{"compound": "Ni₂In", "space_group": "#194", "system": "cell parameters taken from Cu₂In", "method": "GGA-PBEsol", "max. atomic spin moment ms [μB]": 0.000}
{"compound": "BaCaHfTiO6", "space_group": "I-4", "method": "MACE-MPA-0 (machine-learned potential)", "mean atomic volume [Å³/atom]": 13}
{"compound": "LiAuCl₂", "space_group": "#166", "system": "cell parameters taken from LiAgCl₂", "method": "PBE+D3(BJ)", "hole effective mass (harmonic mean over directions) [m_e]": 0.930}
{"compound": "SnGeTe2", "space_group": "C2/m", "system": "-1.5% biaxial strain in the (100) plane", "method": "r²SCAN", "maximum distance from Sn to its first-shell neighbors [Å]": 3.192, "relative change in the (100) interplanar spacing [%]": 1.270}